Simulation summary

Task: estimate the r2SCAN+rVV10 result for the reaction HfCl3* + F* + SiCl4(g) → HfCl4* + SiFCl3(g) at a top Hf atom (originally bonded to 5 F and 1 O) on amorphous HfO2 with 6.7 F per nm² (1.19 nm² cell) (remark: not checked against measurements; a state may be metastable; one patch of a glass that a learned potential made; the surface is metastable, as it has a lower form).
Answer: energy of reaction for ligand uptake -0.29 eV

Task: estimate the RPBE//r2SCAN+rVV10 result for the reaction Co* + HCOOH(g) → Co(HCOO)* + 0.5 H2(g) at the added Co atom (originally bonded to 3 Co) on adatom-bearing Co(0001) (1.31 nm² surface cell) (remark: not checked against measurements; a state may be metastable).
Answer: energy of reaction for ligand uptake -0.72 eV